Calculated properties

At the HSE06-D3(BJ)//r2SCAN+rVV10 with a ωB97M-V cluster correction level, the reaction Si-H* + SiMe3(NHSiMe3) → Si-SiMe3* + SiMe3(NH2) (ligand exchange on a hydrogen-ended surface) on H/Si(100)-(2×1) with one H at each end of every dimer (1.18 nm² supercell) (remark: not checked against measurements) shows an E_ads before reaction (negative = bound) of -0.59 eV, a ΔE_rxn (separated reactants → separated products) of 0.28 eV, a reaction energy ΔEr before product desorption, referenced to the separated reactants of -0.18 eV and a desorption energy of the gas-phase product of 0.45 eV.